Calculated properties

RPBE on PBEsol geometries gives substitutional Zr on the Ru site at a prismatic ⟨a⟩ edge dislocation in hexagonal ruthenium [P63/mmc, No. 194] (dislocation with 1/3⟨11-20⟩ Burgers vector on the (1-100) slip plane, line sense along [0001], supercell length 8.5 Å per defect along the line) (remark: the same calculation in r2SCAN missed its lab check in other metals) a defect–dislocation binding energy, positive for attraction of 2.21 eV.

HSE06 on r²SCAN+rVV10 geometries gives m-phase HfO2 with P21/c symmetry (epitaxial constraint: polar phase (011), biaxial strain 0%, orientation chosen by lowest energy for this phase) (remark: not checked against measurements) a theoretical E_gap of 6.0 eV.

PBEsol ΔSCF on r²SCAN+rVV10 geometries predicts that a surface Mo atom (bonded to 10 Mo, and to Ge of the adsorbate; 0.1 Å above the adsorbate-free surface's top heavy atom) beside reacted GeH4 (split into GeH (on Mo) and 3 × H (on Mo)) on clean (110) surface of molybdenum (θ = 0.89 nm⁻²) (remark: its lab check passed, but had no case like this; other products may be lower) has a Mo 3d5/2 core-electron binding energy (CEBE) from EF on a scale anchored to one measured line of 227.75 eV and a ΔBE(Mo 3d5/2) vs. the substrate peak of -0.15 eV.

LC-ωPBE-D3(BJ)/SMD//B3LYP-D4 predicts that the aqueous cleavage of the Si-O bond of Si(CH3)3-OSiH3 (a cluster model of a low-k organosilicate) by H2O2 (keeping its O-O bond) (3 further explicit waters, etchant at 1 mol/L, associative path) (remark: this method missed its lab check) has a free energy of the pre-reaction complex with respect to the isolated reactants at 25 °C of 29.6 kJ mol⁻¹, a ΔGIM relative to the sum of the isolated reactants (adduct intermediate, T = 25 °C) of 140.3 kJ mol⁻¹ and a ΔGPC relative to isolated reactants (T = 25 °C) of 47.0 kJ mol⁻¹.